r2SCAN on r2SCAN+rVV10 geometries run on bare (110) face of RuAl, reacted CF2 (split into CF (on Ru) and F (on Al)), coverage = 1.00/nm2 (remark: other products may be lower) finished: work function of the adsorbate-covered surface = 5.05 eV
r2SCAN on r2SCAN+rVV10 geometries run on clean Co(0001), reacted SiH2I2 (split into SiH (on Co), H (on Co) and 2 × I (on Co)), coverage = 1.19/nm2 (remark: other products may be lower) finished: work function of the adsorbate-covered surface = 4.33 eV